Computed values

densified amorphous SiO2, reaction Si-O + H2O → Si-OH + H-O of one molecule with one Si-O bond, at one 1.62 Å bond picked for a low transition state, with the attacked Si bonded to 4 O, and the leaving O to 2 Si at an angle of 138° to the bond | PBE0-D3(BJ) on r2SCAN+rVV10 geometries (remark: barely checked against measurements; the glass is a bond-switching model; probably about 0.2 eV too low, to judge by coupled cluster on molecules) | saddle-point energy (isolated molecule + pristine glass taken as zero) 0.33 eV | transition-state energy above the molecule's lowest state beside the bond 0.78 eV
monoclinic Ga2O3 (β phase, C2/m) with a substitutional Ta density of 6.3×10²⁰/cm³ (1.67% of the Ga lattice sites), ordered array of neutral impurities, 6 nearest-neighbor O, pure host's r2SCAN lattice, spin-orbit coupling neglected | r2SCAN meta-GGA (remark: the same calculation in HSE06 missed its lab check) | calculated dopant-induced band-gap change ΔEg between host-derived band edges 0.031 eV
InGaZnO4 in a low-density amorphous state at 5.53 g/cm³, O atom (bonded to 2 Ga and 1 Zn; 2.79 Å from the defect) at an O vacancy holding one H (charge -1; as H on metal; the missing O was bonded to 1 In, 2 Ga and 1 Zn; nearest metals Ga at 1.8 Å, In at 2.5 Å, Ga at 2.5 Å, Zn at 2.7 Å and Zn at 2.9 Å) | r2SCAN meta-GGA (remark: not checked against measurements; a learned potential made the glass; it may ionize in a larger cell; metals trap two of the electrons, and in HSE06 such forms are almost never as stable as charge +1; includes a lasting rearrangement of the glass; without the cell's charged background, about 0.2 eV higher per unit of positive charge; with the core hole its sign may differ) | initial-state ΔBE(O 1s) vs. the O mean in the defect-free film 0.17 eV | initial-state ΔBE(O 1s) vs. the same atom without the defect 0.08 eV
N dangling bond (backed by two Si) with added H near the interface of nitrided SiO2 on Si0.75Ge0.25(110) strained to Si, 0.2 Å from interface 2 on the Si0.75Ge0.25 side | HSE06 hybrid DFT (remark: one site in one model; the defect moves or rebonds away from this site; a lower structure may be missing; this method missed its lab check) | binding energy (positive if bound) relative to interstitial H 5.3 Å into the amorphous SiO2 (Fermi level at the VBM of Si0.75Ge0.25) 1.67 eV | binding energy (positive if bound) relative to interstitial H 5.3 Å into the amorphous SiO2 (Fermi level at mid-gap of Si0.75Ge0.25) 2.47 eV | binding energy (positive if bound) relative to interstitial H 5.3 Å into the amorphous SiO2 (Fermi level at the CBM of Si0.75Ge0.25) 2.34 eV
gas-phase reaction Hf(SiH3)(OMe)3 → Hf(SiH3)(OMe)2 + OMe | a collision-limit estimate on PBE0-D3(BJ) (remark: not checked against measurements) | upper bound on log10(k∞/s⁻¹) at 200 °C -35.6 | upper bound on log10(k∞/s⁻¹) at 300 °C -25.9 | upper bound on log10(k∞/s⁻¹) at 400 °C -19.1
substrate-free Hf0.5Zr0.5O2 film 8 cation layers thick, cut parallel to the (100) plane of the tetragonal P42/nmc crystal, indices based on a 3.6 × 3.6 × 5.2 Å unit cell, layered Hf/Zr ordering, 1 adsorbed H2O per face, 37 Å² surface cell | r2SCAN+rVV10 (remark: not checked against measurements; it may have no barrier to the lower form; only metastable) | magnitude of the in-plane cation–anion polar displacement at the film center 0.022 Å | magnitude of the out-of-plane cation–anion polar displacement at the film center 0.001 Å
Cl* + Si2H6* → HCl* + SiH3SiH2* on Si-terminated CoSi2(111) | RPBE//rev-vdW-DF2 (remark: an adsorbed state has a lower form, perhaps behind a barrier; a lower minimum lies just before the saddle; DFT didn't follow the whole path) | energy barrier measured from the isolated adsorbed reactants 0.98 eV
diamond-cubic Ge (Fd-3m), Se on Ge's site, net spin 0 μB at charge +2 and 1 μB at charge +1 | DD-r2SCAN | mass-weighted atomic displacement between the relaxed +2 and +1 charge states 0.70 amu^½ Å | largest atomic displacement between the +2 and +1 charge states 0.02 Å
S-substitutional B in freestanding ML 1T-HfS2 | r2SCAN+rVV10+SOC (remark: depends on the cell's size; one charge is never the lowest in HSE06 (negative U); such values missed their lab check) | (0/-) defect level above the top of the valence band 1.67 eV | (0/-) defect level below the bottom of the conduction band -0.11 eV | position of the 0/-1 defect transition level relative to E_vac -4.97 eV
surface-bound Mo(OH)Cl4 on silicon-terminated tetragonal MoSi2(112) | RPBE//rev-vdW-DF2 (remark: the same calculation in rev-vdW-DF2 missed its lab check) | formation energy ΔEf with respect to solid molybdenum and gaseous HCl, H2O and H2 -2.48 eV
the aqueous equilibrium [ReO2F3(HF)] + HF ⇌ [ReOF5(H2O)] | DLPNO-CCSD(T)/CBS//B3LYP-D4 plus ωB97M-V/SMD solvation with no outer waters (remark: not checked against measurements, and ωB97M-V/SMD's mean absolute error on binding constants is 8.1 log units) | log K at 25 °C -20.1
dissociative electron ionisation of an isolated ClF molecule into Cl⁺, neutral F and 2 outgoing electrons | ωB97M-V//ωB97X-D3(BJ) (remark: not checked against measurements) | thermochemical onset at 0 K 15.63 eV
a-In–Ga–Zn–O with cation ratio In:Ga:Zn = 1:3:6, O atom (neighbours Zn at 1.88 Å (which has 4 O), Zn at 1.99 Å (4 O), Zn at 2.03 Å (4 O), Zn at 2.09 Å (4 O); 3.8 Å from the defect) at an O vacancy (charge 0; the missing O was bonded to 2 Ga and 2 Zn; nearest metals Ga at 1.4 Å, Ga at 1.6 Å, Zn at 2.1 Å, Zn at 2.5 Å and Zn at 3.3 Å) | r2SCAN meta-GGA (remark: such values missed their lab check; a learned potential made the glass) | C_Q (e²qQ/h) of ¹⁷O 2.11 MHz | η (EFG) 0.59
clean Si(111)-2×2 with adatoms, band of the rock of GeH3 bonded to Si (2 modes per cell) at the reacting site after the step GeH4(g) → GeH3* + H* (at an adatom and the nearest rest atom (bare Si and bare Si)), cell area 1.5 nm² | rev-vdW-DF2 (remark: the product may have lower forms) | intensity-weighted average harmonic wavenumber 429 cm-1
bond scission of adsorbed SiH2F2 that gives SiH2F* and F* on molybdenum (321) | optB88-vdW//rev-vdW-DF2 (remark: the same calculation in rev-vdW-DF2 missed its lab check; it probably has a faster way to split; further bonds break past the saddle) | transition-state energy relative to the adsorbed reactant 0.38 eV | apparent activation energy relative to the gas-phase reactant -1.53 eV
m-ZrO2(-111) hydroxylated with 4.5 bridging OH nm⁻², reaction Ru(tmm)(CO)3 → Ru(tmm)(CO)2* + CO (Ru(tmm)(CO)3 = tricarbonyl(trimethylenemethane)ruthenium) at a full inhibitor layer of aniline (bound by aniline + OH* → C6H6N* + H2O; 2.3 per nm²), less one molecule per cell,, 1.33 nm² supercell | HSE06-D3(BJ)//r2SCAN+rVV10 (remark: not checked against measurements; an unconfirmed saddle) | apparent activation energy relative to the separated reactants 0.75 eV | activation barrier from the adsorbed state 1.85 eV | ΔE‡ shift of the TS level by the inhibitor (inhibited − uninhibited, best site on each) 0.04 eV
clean GaN(000-1)-2×2 with Ga adatoms, reaction In(CH3)3(g) → In(CH3)2* + CH3* (dissociative adsorption; In(CH3)2 goes to the N rest atom and CH3 to the Ga adatom) at an adatom and the nearest rest atom (bare Ga and bare N), 1.05 nm² cell | RPBE//r2SCAN+rVV10 (remark: not checked against measurements) | pre-reaction adsorption energy, negative when bound -0.73 eV | reaction energy from separated reactants to product -2.23 eV
gas-phase dissociative ionization e⁻ + AlMe2(nBu) → AlMe2⁺ + nBu + 2 e⁻ | ωB97M-V//ωB97X-D3(BJ) (remark: not checked against measurements) | thermochemical onset at 0 K 9.46 eV
P21/c monoclinic phase of Hf0.5Zr0.5O2 with Gd dopants at 6.25% of cation sites and charge-neutralizing O vacancies at 1.56% of sites, in-plane cell vectors of the polar phase's (001) plane scaled by 0% biaxial strain, own orientation of lowest energy, one special quasi-random Hf15Zr15Gd2O63 cell | HSE06 on r2SCAN+rVV10 geometries (remark: not checked against measurements) | energy relative to the polar orthorhombic Pca2_1 film -40.8 meV per formula unit
single Cu adatom on θ-TaN(0001), with a full layer of NH in the places of the next N | rev-vdW-DF2 (remark: an idealized termination) | nearest-neighbour distance to N at the preferred adsorption site 1.98 Å | adsorption height at the most stable site, measured from the clean surface's topmost atom -0.03 Å | Bader partial charge at the energetically preferred site 0.52 e | unsigned Hirshfeld spin moment of the adatom in its ground-state adsorption site 0.00 μ_B
gaseous GeMe2(CF3), name: dimethyl(trifluoromethyl)germanium | ωB97M-V without VV10//ωB97X-D3(BJ) | molecular dipole moment 3.06 D
Mo2N (fcc metal with ordered N in half of its octahedral holes)(001) / fcc Cu(111) junction, stack order bottom → top, 3:10 coincidence-lattice match, strained by at most 1.5%, twist angle 14° between consecutive crystals' close-packed rows | PBEsol + Landauer transport (remark: the same calculation in r2SCAN missed its lab check on sharp joins of pure metals; an idealized interface; may not be converged) | Sharvin-corrected specific resistance 2.46 fΩ m² | average electron backscattering probability at the interface for incidence from the lower Mo2N 65.6 % | average reflection probability R for electrons incident from the upper Cu side 74.6 % | Landauer conductance per unit area 0.2845 ×10¹⁵ S/m²
β-Si3N4 (0001) slab with 6.0 surface NH2 and 6.0 surface NH per square nanometer, etch step (*N)2(*NH)Si(NH2) + HF(g) + NH3(g) → (*N)(*NH)SiF(NH2) + *NH + NH3(g) (HF breaking the Si-N back bond (to *N), with NH3 as the proton's relay), 1.50 nm² surface cell | r2SCAN+rVV10 (remark: this method missed its lab check on barriers; a better way to the gas may need less) | largest cumulative energy rise from any state to a later one on the reaction and desorption pathway 1.78 eV
TaSi2(10-12) slab with one Ga atom substituted at the Ta site 4.2 Å below its Si-terminated surface | r2SCAN+rVV10 on rescaled rev-vdW-DF2 geometries (remark: the same calculation in rev-vdW-DF2 missed its lab check on pure metals) | ΔE_sub (Ga from GaH3(g) − 3/2 H2(g), Ta to Ta(s)) 2.70 eV